bare TiN(100) slab, trimethoxy(phenyl)silane adsorbed, 1.16 nm² surface unit cell
functional: optB88-vdW//r²SCAN+rVV10
remark: not checked against measurements; crowded by its periodic images
adsorption energy of the intact molecule, negative when bound: -2.27 eV

clean Mo(110) surface, triethylaluminium adsorbed on a full inhibitor layer of butanethiol (bound by BuSH → C4H9S* + ½ H2; 5.9 per nm²), 1.54 nm² surface unit cell
functional: r²SCAN+rVV10
remark: not checked against measurements
adsorption energy of the intact molecule, negative when bound: -0.56 eV

amorphous HfO2 with 6.7 OH/nm², tetrakis(dimethylamido)hafnium adsorbed on a full inhibitor layer of 3-hexyne (bound by hexyne + H* → C6H11*; 2.5 per nm²), less one molecule per cell,, 1.19 nm² surface unit cell
functional: ωB97M-V//r²SCAN+rVV10
remark: not checked against measurements; one patch of a glass that a learned potential made
adsorption energy of the intact molecule, negative when bound: -1.19 eV

amorphous Al2O3 with 7.2 OH/nm², bis(tert-butylimido)bis(dimethylamido)molybdenum adsorbed on a full inhibitor layer of butylphosphonic acid (bound by BuPO3H2 + OH* → PC4H10O3* + H2O; 5.4 per nm²), less one molecule per cell,, 1.11 nm² surface unit cell
functional: r²SCAN+rVV10
remark: not checked against measurements; crowded by its periodic images; one patch of a glass that a learned potential made; the reference layer relaxed to a lower form; the slab has a lower form
adsorption energy of the intact molecule, negative when bound: -0.92 eV

clean Cu(111) surface, tetrakis(dimethylamido)hafnium adsorbed on a full inhibitor layer of ethanethiol (bound by EtSH → C2H5S* + ½ H2; 6.1 per nm²), 1.48 nm² surface unit cell
functional: rev-vdW-DF2//r²SCAN+rVV10
remark: not checked against measurements
adsorption energy of the intact molecule, negative when bound: -0.44 eV

clean Ru(0001) surface, bis(cyclopentadienyl)ruthenium adsorbed on a full inhibitor layer of acetylacetone (enol) (bound by Hacac → C5H7O2* + ½ H2; 2.5 per nm²), 1.57 nm² surface unit cell
functional: optB88-vdW//r²SCAN+rVV10
remark: not checked against measurements
adsorption energy of the intact molecule, negative when bound: -0.94 eV

a-Si3N4 surface bearing 4.3 NH2 groups and 4.3 NH groups per nm², (cyclopentadienyl)tris(dimethylamido)hafnium adsorbed, 1.16 nm² surface unit cell
functional: optB88-vdW//r²SCAN+rVV10
remark: not checked against measurements; a lower, reacted state exists; one patch of a glass that a learned potential made; the slab has a lower form
adsorption energy of the intact molecule, negative when bound: -1.28 eV

clean Co(0001) surface, tetrakis(dimethylamido)hafnium adsorbed on a full inhibitor layer of bis(dimethylamino)dimethylsilane (bound by SiMe2(NMe2)2 → SiC6H17N2* + ½ H2; 0.7 per nm²), 1.47 nm² surface unit cell
functional: optB88-vdW//r²SCAN+rVV10
remark: not checked against measurements; the inhibitors move aside, over an unknown barrier
adsorption energy of the intact molecule, negative when bound: -1.92 eV

amorphous Ta2O5 with 4.7 OH/nm², MoO2Cl2 adsorbed on a full inhibitor layer of aniline (bound by aniline + OH* → C6H6N* + H2O; 3.9 per nm²), less one molecule per cell,, 1.27 nm² surface unit cell
functional: optB88-vdW//r²SCAN+rVV10
remark: not checked against measurements; one patch of a glass that a learned potential made; the slab has a lower form
adsorption energy of the intact molecule, negative when bound: -0.70 eV

methylated amorphous SiO2 (a model of SiOCH), with 2.8 Si-CH3 and 1.4 OH per nm², carrying the product of O-H* + Ru(EtCp)(dmpd) → O-Ru(EtCp)* + Hdmpd, H2 adsorbed, 1.45 nm² surface unit cell
functional: optB88-vdW//r²SCAN+rVV10
remark: not checked against measurements; one patch of a glass that a learned potential made; the precursor's own reaction is doubtful; the slab may have a lower form
adsorption energy of the intact molecule, negative when bound: -0.38 eV

clean C54-TiSi2(001) surface, HfCl4 adsorbed on a full inhibitor layer of (dimethylamino)trimethylsilane (bound by SiMe3(NMe2) → SiC3H9* + C2H6N*; 1.3 per nm²), less one molecule per cell,, 1.57 nm² surface unit cell
functional: rev-vdW-DF2//r²SCAN+rVV10
remark: not checked against measurements; its electronic state is in doubt; the slab has a lower form
adsorption energy of the intact molecule, negative when bound: -3.59 eV

amorphous TiO2 with 4.1 OH per nm², HfCl4 adsorbed on a full inhibitor layer of trimethoxy(propyl)silane (bound by Si(nPr)(OMe)3 + H* → SiC5H13O2* + CH4O; 2.0 per nm²), less one molecule per cell,, 1.46 nm² cell
functional: optB88-vdW//r²SCAN+rVV10
remark: not checked against measurements; one patch of a glass that a learned potential made
adsorption energy of the intact molecule, negative when bound: -1.79 eV

clean W(110) surface, MoOCl4 adsorbed on a full inhibitor layer of (dimethylamino)trimethylsilane (bound by SiMe3(NMe2) → SiC5H14N* + ½ H2; 2.0 per nm²), less one molecule per cell,, 1.48 nm² surface unit cell
functional: r²SCAN+rVV10
remark: not checked against measurements
adsorption energy of the intact molecule, negative when bound: -6.12 eV

amorphous InGaZnO4 with 6.9 OH/nm², tricarbonyl(trimethylenemethane)ruthenium adsorbed on a full inhibitor layer of butanethiol (bound by BuSH + OH* → C4H9S* + H2O; 5.2 per nm²), 1.16 nm² surface unit cell
functional: rev-vdW-DF2//r²SCAN+rVV10
remark: not checked against measurements; one patch of a glass that a learned potential made; the slab has a lower form
adsorption energy of the intact molecule, negative when bound: -0.48 eV

hydroxylated monoclinic ZrO2(-111), with 4.5 bridging OH per nm², tetrakis(dimethylamido)hafnium adsorbed on a full inhibitor layer of butanal (bound by butanal + H* → C4H9O*; 3.0 per nm²), 1.33 nm² cell
functional: optB88-vdW//r²SCAN+rVV10
remark: not checked against measurements
adsorption energy of the intact molecule, negative when bound: -1.04 eV

(2×1)-reconstructed Si0.5Ge0.5(100) with each dimer atom capped by one Cl, GeH4 adsorbed, 1.22 nm² surface unit cell
functional: ωB97M-V//r²SCAN+rVV10
remark: not checked against measurements; one random arrangement of the alloy
adsorption energy of the intact molecule, negative when bound: -0.16 eV

amorphous MoO3 with 4.1 OH per nm² (a model of molybdenum's native oxide), tetrakis(tert-butoxo)hafnium adsorbed, 1.46 nm² cell
functional: optB88-vdW//r²SCAN+rVV10
remark: not checked against measurements; one patch of a glass that a learned potential made
adsorption energy of the intact molecule, negative when bound: -1.49 eV

amorphous WO3 with 4.1 OH per nm² (a model of tungsten's native oxide), bis(cyclopentadienyl)dihydridomolybdenum adsorbed, 1.46 nm² cell
functional: HSE06-D3(BJ)//r²SCAN+rVV10
remark: not checked against measurements; one patch of a glass that a learned potential made
adsorption energy of the intact molecule, negative when bound: -1.37 eV